Computed values

crystal	space group	functional	D_calc [g/cc]	decomposition energy (negative if stable) [meV per atom]	cohesive energy of the solid [eV atom⁻¹]	DOS at the Fermi level [per eV per atom]
Mn2Fe5Al	P4/mmm	r2SCAN	7.09	77	4.20	0.45